Calculations on Hf5TiC2N4 [C2/m] with rSCAN yield a density of states within about 0.4 eV of the Fermi level of 0.272 states/eV per atom.

Calculations on a nanosheet of monoclinic Zr₄SnSe₁₀ [C2/m] (N = 2 layers) with HSE06+D3 yield a theoretical smallest direct gap of 1.313 eV.

With r2SCAN+rVV10, we obtain for a neutral As vacancy (site 5 of 6) in orthorhombic InAl₇As₈ [Pmm2] (32-atom supercell, referenced to the pure elements) a formation energy of 4.64 eV.

Calculations on tetragonal Ni₁₂Sn₃Bi [P4/mmm] with r2SCAN yield a lattice constant a of 3.713 Å and a lattice constant c of 14.84 Å.

With HSE06, we obtain for the (110) surface of ScHfRhCo [F-43m] (8.9 Å film) a density of states within about 0.2 eV of the Fermi level of 0.415 states/eV per atom, a spin polarisation near the Fermi level of 4.30 % and a largest spin moment on one atom of 1.736 μB.

Calculations on a nanosheet of triclinic ScPS₄ [P1̄] (1 layer thick) with r2SCAN+D3(BJ) yield an electron affinity of 4.52 eV.

With vdW-DF3-opt2, we obtain for a (010)-oriented orthorhombic WMoGe₄ surface [Cmmm] (d_slab = 16.4 Å) (remark: doubtful: it includes the strain energy of another functional's geometry) a surface energy of 1.75 J/m².

Calculations on a nanosheet of rhombohedral GeP [R3̄m] (1 layer thick) with r2SCAN+D3(BJ) yield a formation energy of 0.05 eV per atom.

Calculations on CaPd4Ga6 [P-6m2] with HSE06 yield a density of states within about 0.4 eV of the Fermi level of 0.297 states/eV per atom.

With HISS, we obtain for a (010)-oriented orthorhombic BiGaO₃ surface [Pmc2₁] (d_slab = 5.9 Å) (remark: doubtful: it includes the strain energy of another functional's geometry) a surface energy of 1.13 J/m².

Calculations on a neutral Ge vacancy (9-fold site) in hexagonal BaPd₆Ge₄ [P6̄m2] (supercell of 33 atoms) with HSE06 yield a density of states within about 0.4 eV of the Fermi level of 0.328 states/eV per atom.

With PET-OMAD-S (machine-learned potential), we obtain for a (110)-oriented tetragonal Mg₄Ga₂N surface [I4₁/amd] (d_slab = 7.5 Å) a surface energy of 1.09 J/m².

With PBEsol, we obtain for a neutral Ti vacancy (13-fold site) in rhombohedral Zr₆Ti₁₂O [R3̄m] (38-atom supercell, referenced to the pure elements) a formation energy of 2.13 eV.

With PBEsol, we obtain for BeCuGaSe3 [Cm] a volume of 20.0 Å³ per atom.

Calculations on Rh substituting for Ir in Ir2CoGa4 [R-3m] (1 in 8) with r2SCAN yield a lattice constant a of 4.182 Å, a lattice constant c of 20.08 Å, a mean distance from the doped site to its 11 nearest neighbours of 2.636 Å and a change in volume per atom of -0.214 %.

With HSE06, we obtain for a (112̄0)-oriented rhombohedral Cd₃ZnS₄ surface [R3m] (d_slab = 10.1 Å) a mean distance to the nearest neighbour of 2.430 Å, a distance between the film's outermost nuclei of 8.642 Å and a shortest distance between two atoms of 2.265 Å.

With r2SCAN, we obtain for a (100)-oriented tetragonal KMnTe₂ surface [I4̄m2] (d_slab = 6.4 Å) a work function of 4.18 eV.

With HSE06, we obtain for a film with its surfaces parallel to the (110) planes of RaTe (~13 Å thick) a theoretical band gap of 2.04 eV.

With r2SCAN, we obtain for a Sb-for-Sn substitution (site 4 of 4) in monoclinic Ag₉Cu₃Sn₄ [Pm] (1 out of 8) a density of states within about 0.4 eV of the Fermi level of 0.269 states/eV per atom.

With r2SCAN+D4, we obtain for a Se-for-As substitution (site 3 of 3) in orthorhombic In₂Al₂As₃Sb [Pmm2] (1 out of 12) a theoretical widest gap near the Fermi level of 0.640 eV and a theoretical gap between filled and empty levels of 0.000 eV.

Calculations on rhombohedral La₈Ir₃PdAu₄ [R3̄m] with vdW-DF-C09 yield a density of states within about 0.4 eV of the Fermi level of 0.567 states/eV per atom.

With r2SCAN, we obtain for a neutral Pd vacancy (site 3 of 3) in orthorhombic Fe₄PtPd₃ [Pmma] (32-atom supercell, referenced to the pure elements) (remark: doubtful: it includes the strain energy of another functional's geometry) a formation energy of 1.61 eV.

Calculations on a (110)-oriented tetragonal Mn₅Fe₂Ni₃ surface [P4/mmm] (d_slab = 4.0 Å) with HSE06 (remark: doubtful: it includes the strain energy of another functional's geometry) yield a surface energy of 1.29 J/m².

Calculations on the (110) surface of Ti3NbFe2 [P4/mmm] (6.2 Å film) with r2SCAN yield a surface energy of 2.45 J/m².